Calculated properties

Compound & Case & Method & ¹⁷O hyperfine coupling (A$_{xx}$ + A$_{yy}$ + A$_{zz}$)/3 [MHz] & Uniaxial hyperfine constant b of the oxygen-17 nucleus (A∥ = a + 2b) [MHz] & ¹⁷O C$_Q$ [MHz] & N↑ − N↓ in the atom's Voronoi cell [electrons] \\
\hline
baddeleyite-type HfO$_2$ & Si–Sc defect pair ($\mathrm{Si_{Hf}}$–$\mathrm{Sc_{Hf}}$), charge -2, spin 1/2, about C1 symmetry, nucleus: O with 1 Si at 1.68 Å and 2 Hf at 2.11 to 2.19 Å, 1.68 Å from the atom with the most spin & PBEsol on HSE06 geometries & -63.7 & -7.87 & -3.07 & 0.053 \\
MgO & Sc–F defect pair ($\mathrm{Sc_{Mg}}$–$\mathrm{F_{O}}$), charge +1, spin 1/2, about C2v symmetry, nucleus: O with 6 Mg at 2.08 to 2.15 Å, 3.63 Å from the atom with the most spin, mean of 4 alike & PBEsol on HSE06 geometries & -15.8 & -0.23 & 0.39 & 0.004 \\